We ran r²SCAN+rVV10 on undoped tetragonal Hf$_{0.5}$Zr$_{0.5}$O$_2$ (P42/nmc) with charge-uncompensated vacancies on 1.56% of O sites (0% biaxial strain relative to the polar phase's (001) plane, lowest-energy orientation for this phase, one Hf$_{16}$Zr$_{16}$O$_{63}$ SQS cell) (remark: not checked against measurements) and found that its mean electronic dielectric constant is 5.09.
When an ordered monolayer of the phosphonic acid C6H7O3P (R-PO(OH)2 → RPO3* + H2, R = phenyl) on pristine W(110) (4.04 molecules/nm², 2 per cell) is calculated with BEEF-vdW on rev-vdW-DF2 geometries (remark: this kind of calculation missed its lab check; such changes were mostly too negative), the coating-induced work function change is -1.69 eV.
When the reaction MoOF4 → MoOF3* + F* at a full inhibitor layer of (dimethylamino)trimethylsilane (bound by SiMe3(NMe2) + H* → SiC3H9* + C2H7N; 2.8 per nm²), less one molecule per cell, on amorphous SiO$_2$ with 4.1 OH/nm² (1.45 nm² supercell) is calculated with rev-vdW-DF2//r²SCAN+rVV10 (remark: not checked against measurements; an unconfirmed saddle; one patch of a glass that a learned potential made; the slab has a lower form), the transition-state energy relative to the separated reactants is 0.24 eV, the activation energy from the adsorbed state is 0.87 eV and the E$_{TS}$(inhibited) − E$_{TS}$(uninhibited), each at its best site is 0.30 eV.
When the etch step (*N)2Si(OH)2 + H2O(g) → (*N)Si(OH)3 + *NH (H2O breaking the Si-N back bond; once the site has reacted with 1 H2O) on amorphous Si3N4 with 4.3 NH2 and 4.3 NH per nm² (at the Si that starts bonded to O at 1.63, O at 1.66, N at 1.75 and N at 1.79 Å, whose 1.75 Å bond breaks, 1.16 nm² cell) is calculated with r²SCAN+rVV10 (remark: one patch of a glass that a learned potential made; one site of one small amorphous model; the surface is metastable, as it has a lower form), the Si-O distance at the transition state (a bond that the reaction forms) is 1.93 Å, the N-H distance at the transition state (a bond that the reaction forms) is 1.32 Å, the scissile O–H bond length in the transition structure is 1.18 Å, the scissile Si–N bond length in the transition structure is 2.03 Å and the lower bound for the imaginary wavenumber at the transition state is 963 cm-1.
We ran r²SCAN on r²SCAN+rVV10 geometries on reacted SiH3Cl (split into SiH3 (on Si) and Cl (on Si)) on bare Si(100) in the p(2×2) buckled-dimer reconstruction (θ = 0.85 nm⁻²) (remark: other products may be lower) and found that its E$_{vac}$(with adsorbate) − E$_{vac}$(without adsorbate) is 0.01 eV.
When OH⁻-induced splitting of Ga(OH)$_2$(H$_2$O)-PH$_2$ (GaP model cluster) at its Ga–P bond under aqueous conditions (6 additional explicit water molecules, 1 M etchant, hydrolysis) is calculated with PBE0-D3(BJ)/SMD//B3LYP-D4 (remark: this method missed its lab check; the change with temperature is unreliable; the metal has fewer neighbors than in many solids, so may react far more easily than its film; the metal may hold too few waters; ωB97M-V's barriers on metals are below measured ones), the common logarithm of the transition-state theory (TST) rate per bond per second in 1 molar etchant at 80 °C is 0.5.
When the reaction Ni(acac)2(g) + 4 SiH2Cl2(g) → NiSi2(s) + 2 CH3C(O)CHCCH2(g) + 2 SiCl2(g) + H2(g) + 4 HCl(g) + 2 H2O(g) (acac: acetylacetonate) is calculated with ωB97M(2) with measured sublimation enthalpies and rev-vdW-DF2's formation energy of the solid (remark: the same calculation in ωB97M-V missed its lab check), the reaction enthalpy at 298 K is 8.45 eV.
When the reaction Ta((CH3)3CN)(N(CH3)2)3* → Ta(N(CH3)2)3* + (CH3)3CN* on Si-terminated TaSi2(10-12) is calculated with RPBE//rev-vdW-DF2 (remark: this method puts whole depositions too far uphill), the ΔE$_{rxn}$ (species adsorbed separately) is -1.01 eV.
When Mn at the Σ9 symmetric tilt GB in fcc Ir with boundary plane (221) and tilt axis [1$\bar{1}$0] (substitutional at Ir site, 4.51 solute atoms/nm²) is calculated with r²SCAN, the shortest Mn–Ir interatomic distance is 2.63 Å, the minimum Mn–Mn separation is 2.72 Å, the Bader partial charge on the Mn solute is 0.97 e, the segregation-induced normal expansion of the grain boundary, relative to the undecorated boundary is -0.03 Å and the magnetic moment of the Mn solute is 3.59 μ_B.
When the aqueous cleavage of the Si-Si bond of Si(SiH3)(NH2)(OH)-SiH3 (a cluster model of silicon with nitrogen) by OH⁻ (3 added explicit waters, c(etchant) = 1 mol/L, along the associative path) is calculated with DLPNO-CCSD(T)/CBS//B3LYP-D4 plus ωB97M-V/SMD solvation (remark: this method missed its lab check), the G$_{rel}$ of the product complex (25 °C, reference: infinitely separated reactants) is -109.3 kJ/mol.
When a Si dangling bond (backed by two Si and one Ge, a model of the Pb1 centre) near the interface of SiO$_2$ on Si$_{0.5}$Ge$_{0.5}$(001) strained to the silicon lattice (1.0 Å into the Si0.5Ge0.5 from interface 1, total charge +1, reaction: Si-H + H in a bond of the channel → bare Si + H2) is calculated with r²SCAN + harmonic transition-state theory (remark: one path at one site in one model; only H's modes are counted; no tunnelling; the same calculation in HSE06 missed its lab check), the k$_H$/k$_D$ for the reverse reaction at 125 °C is 2.3 and the k$_H$/k$_D$ for the reverse reaction at 400 °C is 2.1.
When Li replacing Zn (LiZn) in InGaZnO$_4$ (space group P2/m) (Ga and Zn ordered in rows, charge 0, spin 1/2, about C1 symmetry, nucleus: O with 1 Li at 1.95 Å and 3 In at 2.13 to 2.14 Å, 2.84 Å from the atom with the most spin) is calculated with PBEsol on HSE06 geometries, the a$_{iso}$(¹⁷O) is -3.10 MHz, the ¹⁷O dipolar hyperfine coupling T (A∥ = a$_{iso}$ + 2T) is -8.20 MHz, the ¹⁷O NQCC is 2.47 MHz and the net spin within the atom's Voronoi cell is 0.052 electrons.